First-principles data

1. Ba2O6TiZr (P4mm), (110) in-plane biaxial strain of -2%: rigid-ion Morse (force field) (remark: doubtful) lowest optical phonon at the zone centre (negative if imaginary) 107.7 cm⁻¹
2. Pb2OTe (P-4m2): rVV10 lowest optical phonon at the zone centre (negative if imaginary) -173.8 cm⁻¹
3. NbO6Pb2Ti (P4/mmm): MACE-MPA-0 (machine-learned potential) lowest optical phonon at the zone centre (negative if imaginary) -71.97 cm⁻¹
4. PtZn (P63/mmc): PET-OMAD-S (machine-learned potential) lowest optical phonon at the zone centre (negative if imaginary) 111.9 cm⁻¹
5. Sb2Se2Te (R3m), (0001) in-plane biaxial strain of +2%: PBE+D3(BJ) lowest optical phonon at the zone centre (negative if imaginary) 50.14 cm⁻¹
6. CHfNTi (P4/mmm), (001)-plane biaxial strain: +2.25%, cell clamped out of plane: MACE-MPA-0 (machine-learned potential) lowest optical phonon at the zone centre (negative if imaginary) 165.9 cm⁻¹
7. cubic O2Zr, under 8 GPa pressure: rigid-ion Morse (force field) lowest optical phonon at the zone centre (negative if imaginary) 469.0 cm⁻¹
8. CoMoNiTi (F-43m): PBE lowest optical phonon at the zone centre (negative if imaginary) 165.7 cm⁻¹